| compound | space group | system | theory | mean interatomic distance between germanium and its 2 nearest neighbouring atoms [Å] |
|---|---|---|---|---|
| orthorhombic ordered YSi0.5Ge0.5 | Amm2, orthorhombic | (1,1) superlattice | r²SCAN | 2.583 |